When the 99Ru Mössbauer spectrum of TaNb2Ru (space group P4/mmm) is calculated with r2SCAN, the Ru isomer shift relative to Ru metal is -0.02 mm/s, the eQV_zz(Ru) is -0.48 mm/s, the Vzz at the Ru nucleus is -6.22 ×10²¹ V/m² and the Ru-site field-gradient asymmetry parameter is 0.00.
We ran r2SCAN on the 99Ru Mössbauer spectrum of monoclinic Y3Ru2Si4 (space group C2/m) and found that its Ru isomer shift relative to Ru metal is -0.25 mm/s, its eQV_zz(Ru) is 0.37 mm/s, its Vzz at the Ru nucleus is 4.83 ×10²¹ V/m² and its Ru-site field-gradient asymmetry parameter is 0.49.
When the 99Ru Mössbauer spectrum of monoclinic Cs4RuO5 (space group C2) is calculated with r2SCAN, the Ru isomer shift relative to Ru metal is 0.36 mm/s, the eQV_zz(Ru) is -2.00 mm/s, the Vzz at the Ru nucleus is -25.8 ×10²¹ V/m² and the Ru-site field-gradient asymmetry parameter is 0.13.
We ran r2SCAN on the 99Ru Mössbauer spectrum of triclinic La3RuCu (space group P-1) and found that its Ru isomer shift relative to Ru metal is 0.01 mm/s, its eQV_zz(Ru) is -1.02 mm/s, its Vzz at the Ru nucleus is -13.2 ×10²¹ V/m² and its Ru-site field-gradient asymmetry parameter is 0.92.
When the 99Ru Mössbauer spectrum of tetragonal NpRu2Si2 (space group I4/mmm) is calculated with r2SCAN, the Ru isomer shift relative to Ru metal is -0.26 mm/s, the eQV_zz(Ru) is 0.31 mm/s, the Vzz at the Ru nucleus is 4.03 ×10²¹ V/m² and the Ru-site field-gradient asymmetry parameter is 0.03.
We ran r2SCAN on the 99Ru Mössbauer spectrum of monoclinic Sr2RuGa2 (space group C2/m) and found that its Ru isomer shift relative to Ru metal is -0.35 mm/s, its eQV_zz(Ru) is -0.24 mm/s, its Vzz at the Ru nucleus is -3.06 ×10²¹ V/m² and its Ru-site field-gradient asymmetry parameter is 0.06.
When the 99Ru Mössbauer spectrum of monoclinic C6H18O6P3RuS6 (space group C2/c) is calculated with r²SCAN+rVV10, the Ru isomer shift relative to Ru metal is -0.59 mm/s, the eQV_zz(Ru) is -1.31 mm/s, the Vzz at the Ru nucleus is -16.9 ×10²¹ V/m² and the Ru-site field-gradient asymmetry parameter is 0.03.
We ran r2SCAN on the 99Ru Mössbauer spectrum of monoclinic Sr3La3Zn2RuO12 (space group Cm) and found that its Ru isomer shift relative to Ru metal is 0.07 mm/s, its eQV_zz(Ru) is 0.54 mm/s, its Vzz at the Ru nucleus is 7.01 ×10²¹ V/m² and its Ru-site field-gradient asymmetry parameter is 0.04.
We ran r2SCAN on the 99Ru Mössbauer spectrum of TiRuRhZn (space group F-43m) and found that its Ru isomer shift relative to Ru metal is -0.33 mm/s and its eQV_zz(Ru) is 0.00 mm/s.
We ran r2SCAN on the 99Ru Mössbauer spectrum of trigonal NaAgRuF6 (space group P-31c) and found that its Ru isomer shift relative to Ru metal is -0.37 mm/s, its eQV_zz(Ru) is 1.90 mm/s, its Vzz at the Ru nucleus is 24.6 ×10²¹ V/m² and its Ru-site field-gradient asymmetry parameter is 0.11.
When the 99Ru Mössbauer spectrum of cubic Sc2RuAl (space group Fm-3m) is calculated with r2SCAN, the Ru isomer shift relative to Ru metal is 0.01 mm/s and the eQV_zz(Ru) is 0.00 mm/s.
When the 99Ru Mössbauer spectrum of monoclinic FeRuRh3 (space group P21/m) is calculated with r2SCAN, the Ru isomer shift relative to Ru metal is -0.02 mm/s, the eQV_zz(Ru) is 0.05 mm/s, the Vzz at the Ru nucleus is 0.63 ×10²¹ V/m² and the Ru-site field-gradient asymmetry parameter is 0.41.
We ran r2SCAN on the 99Ru Mössbauer spectrum of monoclinic Y6RuIn3 (space group P21/m) and found that its Ru isomer shift relative to Ru metal is -0.04 mm/s, its eQV_zz(Ru) is -0.60 mm/s, its Vzz at the Ru nucleus is -7.74 ×10²¹ V/m² and its Ru-site field-gradient asymmetry parameter is 0.32.
We ran r2SCAN on the 99Ru Mössbauer spectrum of ScRuSbO6 (space group P42nm) and found that its Ru isomer shift relative to Ru metal is -0.27 mm/s, its eQV_zz(Ru) is 1.38 mm/s, its Vzz at the Ru nucleus is 17.8 ×10²¹ V/m² and its Ru-site field-gradient asymmetry parameter is 0.19.
When the 99Ru Mössbauer spectrum of ScRuB4 (space group Cmmm) is calculated with r2SCAN, the Ru isomer shift relative to Ru metal is -0.20 mm/s, the eQV_zz(Ru) is 0.20 mm/s, the Vzz at the Ru nucleus is 2.62 ×10²¹ V/m² and the Ru-site field-gradient asymmetry parameter is 0.26.
When the 99Ru Mössbauer spectrum of monoclinic Ca4MgRu (space group C2/c) is calculated with r2SCAN, the Ru isomer shift relative to Ru metal is -0.02 mm/s, the eQV_zz(Ru) is -0.48 mm/s, the Vzz at the Ru nucleus is -6.20 ×10²¹ V/m² and the Ru-site field-gradient asymmetry parameter is 0.44.
When the 99Ru Mössbauer spectrum of orthorhombic Bi2CoRuO8 (space group Cmmm) is calculated with r2SCAN, the Ru isomer shift relative to Ru metal is -0.13 mm/s, the eQV_zz(Ru) is 0.65 mm/s, the Vzz at the Ru nucleus is 8.44 ×10²¹ V/m² and the Ru-site field-gradient asymmetry parameter is 0.75.
When the 99Ru Mössbauer spectrum of Sc4Co2RuGa (space group R-3m) is calculated with r2SCAN, the Ru isomer shift relative to Ru metal is 0.10 mm/s, the eQV_zz(Ru) is 0.25 mm/s, the Vzz at the Ru nucleus is 3.18 ×10²¹ V/m² and the Ru-site field-gradient asymmetry parameter is 0.27.
When the 99Ru Mössbauer spectrum of VRuAg2 (space group P4/nmm) is calculated with r2SCAN, the Ru isomer shift relative to Ru metal is -0.08 mm/s, the eQV_zz(Ru) is 0.32 mm/s, the Vzz at the Ru nucleus is 4.18 ×10²¹ V/m² and the Ru-site field-gradient asymmetry parameter is 0.00.
We ran r²SCAN+rVV10 on the 99Ru Mössbauer spectrum of tetragonal RuBi4I2 (space group I4/m) and found that its Ru isomer shift relative to Ru metal is -0.56 mm/s, its eQV_zz(Ru) is -0.23 mm/s, its Vzz at the Ru nucleus is -2.97 ×10²¹ V/m² and its Ru-site field-gradient asymmetry parameter is 0.00.
When the 99Ru Mössbauer spectrum of tetragonal Ni2RuZnC (space group P4/mmm) is calculated with r2SCAN, the Ru isomer shift relative to Ru metal is -0.45 mm/s, the eQV_zz(Ru) is -0.50 mm/s, the Vzz at the Ru nucleus is -6.40 ×10²¹ V/m² and the Ru-site field-gradient asymmetry parameter is 0.00.
We ran r2SCAN on the 99Ru Mössbauer spectrum of tetragonal Ta2RuPt (space group I4/mmm) and found that its Ru isomer shift relative to Ru metal is -0.07 mm/s, its eQV_zz(Ru) is -0.05 mm/s, its Vzz at the Ru nucleus is -0.63 ×10²¹ V/m² and its Ru-site field-gradient asymmetry parameter is 0.00.
We ran r2SCAN on the 99Ru Mössbauer spectrum of orthorhombic La4Ru2Rh (space group Fdd2) and found that its Ru isomer shift relative to Ru metal is 0.01 mm/s, its eQV_zz(Ru) is -0.65 mm/s, its Vzz at the Ru nucleus is -8.41 ×10²¹ V/m² and its Ru-site field-gradient asymmetry parameter is 0.45.
We ran r2SCAN on the 99Ru Mössbauer spectrum of CaSc3Ru2 (space group P4/mmm) and found that its Ru isomer shift relative to Ru metal is -0.08 mm/s, its eQV_zz(Ru) is 0.24 mm/s, its Vzz at the Ru nucleus is 3.15 ×10²¹ V/m² and its Ru-site field-gradient asymmetry parameter is 0.00.
We ran r2SCAN on the 99Ru Mössbauer spectrum of monoclinic NbRu2P12 (space group C2/c) and found that its Ru isomer shift relative to Ru metal is -0.27 mm/s, its eQV_zz(Ru) is 0.48 mm/s, its Vzz at the Ru nucleus is 6.18 ×10²¹ V/m² and its Ru-site field-gradient asymmetry parameter is 0.68.
We ran r2SCAN on the 99Ru Mössbauer spectrum of ScRuCu4 (space group F-43m) and found that its Ru isomer shift relative to Ru metal is -0.38 mm/s and its eQV_zz(Ru) is 0.00 mm/s.
We ran r2SCAN on the 99Ru Mössbauer spectrum of WRuB (space group C2/m) and found that its Ru isomer shift relative to Ru metal is -0.16 mm/s, its eQV_zz(Ru) is 0.39 mm/s, its Vzz at the Ru nucleus is 5.01 ×10²¹ V/m² and its Ru-site field-gradient asymmetry parameter is 0.90.
We ran r2SCAN on the 99Ru Mössbauer spectrum of tetragonal NbNiRuZn (space group I-4m2) and found that its Ru isomer shift relative to Ru metal is -0.13 mm/s, its eQV_zz(Ru) is 0.12 mm/s, its Vzz at the Ru nucleus is 1.57 ×10²¹ V/m² and its Ru-site field-gradient asymmetry parameter is 0.00.
We ran r2SCAN on the 99Ru Mössbauer spectrum of tetragonal SrRuSi3 (space group I4mm) and found that its Ru isomer shift relative to Ru metal is -0.16 mm/s, its eQV_zz(Ru) is -0.14 mm/s, its Vzz at the Ru nucleus is -1.76 ×10²¹ V/m² and its Ru-site field-gradient asymmetry parameter is 0.00.
When the 99Ru Mössbauer spectrum of monoclinic Sm5Ru2 (space group C2/c) is calculated with r2SCAN, the Ru isomer shift relative to Ru metal is 0.22 mm/s, the eQV_zz(Ru) is 0.44 mm/s, the Vzz at the Ru nucleus is 5.69 ×10²¹ V/m² and the Ru-site field-gradient asymmetry parameter is 0.77.
When the 99Ru Mössbauer spectrum of hexagonal Sc2Ni3Ru (space group P63/mmc) is calculated with r2SCAN, the Ru isomer shift relative to Ru metal is 0.13 mm/s, the eQV_zz(Ru) is -0.17 mm/s, the Vzz at the Ru nucleus is -2.23 ×10²¹ V/m² and the Ru-site field-gradient asymmetry parameter is 0.00.
We ran r2SCAN on the 99Ru Mössbauer spectrum of monoclinic Ca2RuOsO6 (space group P21/m) and found that its Ru isomer shift relative to Ru metal is -0.51 mm/s, its eQV_zz(Ru) is 0.24 mm/s, its Vzz at the Ru nucleus is 3.04 ×10²¹ V/m² and its Ru-site field-gradient asymmetry parameter is 0.33.